At the r²SCAN level, NiOsB in Pnma, no. 62 shows a magnetic moment of 0.00 μB/atom.
At the r²SCAN level, GdRuOs in Imma, no. 74 shows a volume of 18.1 Å³/atom.
According to r²SCAN, BaSiH2 in Pnma, no. 62 has a density of 3.74 g/cm³, an energy above competing phases of 58 meV/atom and a cohesive energy of 3.26 eV/atom.
At the r2SCAN+rVV10 level, RuC3O3Cl2 in C2/m shows a lattice energy of 131.5 kJ/mol.
At the r2SCAN+rVV10 level, Bi2HgSe4 in C2/m, no. 12 shows a formation energy of -0.34 eV/atom.
According to r²SCAN, NaWO3 in Im-3 has a formation energy of -2.29 eV/atom.
According to r²SCAN, Eu2Ir2AsP in Pmc21, no. 26 has a formation energy of -1.08 eV/atom.
According to PBE linear response, Monte Carlo, VMnRh2 in Fm-3m (transition: Curie) has a Curie temperature by linear response of 327 K.
At the r2SCAN+U with independent particles and HSE06's gap, at long wavelengths level, Co3As2O6 in I-43m (gap: HSE06, wavelength: 589, thickness: 500) shows a long-wave refractive index by independent particles of 1.88 and a long-wave birefringence by independent particles of 0.002.
According to HSE, Ag5Cl7 in I4/mmm, no. 139 has a formation energy of -0.46 eV/atom.
At the HSE06, on the structure from r2SCAN+rVV10 level, Mg5SeS4 in R-3m, no. 166 shows an electronic permittivity in HSE06 of 5.14.
According to PBE+U, SrCoF6 in R-3m, no. 166 has a formation energy of -2.80 eV/atom.
At the r2SCANh level, CaGa6N6 in P-3m1, no. 164 shows a formation energy of -0.64 eV/atom.
According to r²SCAN, Ba2FeSbO6 in P3m1, no. 156 has a density of 6.53 g/cm³, an energy above competing phases of 18 meV/atom and a cohesive energy of 5.17 eV/atom.
According to r²SCAN, Ca3ReO6 in P21/c has a volume of 12.8 Å³/atom.
At the vdW-DF-cx level, MgCl2 in Pbcn, no. 60 shows a magnetic moment of 0.00 μB/atom.
According to optB88-vdW, BaSrCaBr6 in P312, no. 149 has a theoretical least direct gap of 4.47 eV.
According to r2SCAN+rVV10, TlLuCdTe3 in Cmcm, no. 63 has a theoretical band gap of 1.46 eV.
According to r2SCAN+rVV10, CrO3 in C2/m, no. 12 has a largest atomic moment of 2.12 μB, a magnetisation of 0.00 T and a lead of parallel spins over the best other order of -18 meV per magnetic atom.
According to r2SCAN+D4, Ge2Te in P-3m1, no. 164 has a density of 5.73 g/cm³, an energy above competing phases of 91 meV/atom and a states at Fermi level of 0.10 per eV per atom.
According to r²SCAN, Na4SiO4 in C2/c, no. 15 has a magnetic moment of 0.00 μB/atom.
According to r2SCAN+rVV10, CsNb3S6 in P-62m, no. 189 has a shear modulus of 21 GPa and a Young's modulus of 55 GPa.
At the r2SCAN+rVV10 level, SrSiH2 in P21/m, no. 11 shows a magnetic moment of 0.00 μB/atom.
According to r²SCAN, Na2CrO4 in Fd-3m, no. 227 has a magnetic moment of 0.00 μB/atom.